Simulation summary

| formula | case | functional | remark | isotropic hyperfine parameter a for ⁴⁷Ti [MHz] | ⁴⁷Ti anisotropic hyperfine coupling b (A∥ = a + 2b) [MHz] |
|---|---|---|---|---|---|
| rutile TiO2 | titanium-site osmium (OsTi), charge -1, spin 1/2, about C2h symmetry, nucleus: Ti with 6 O at 1.93 to 2.03 Å, 3.58 Å from the atom with the most spin, mean of 4 alike | HSE | hardly checked against measurements for such a metal | 0.46 | 0.25 |